compound; symmetry; theory; result; experiment
LiZnN; F-43m, no. 216; PBE; bulk modulus 113 GPa; -
AgYSe2; R-3m; r²SCAN; "mass per unit volume 6.10 g/cc; energy relative to the most stable decomposition products 39 meV/atom; cohesion energy 4.41 eV/atom"; AgYSe2 (orthorhombic, AgErSe2 type, P212121): density = 5.79 g/cm³ (X-ray density)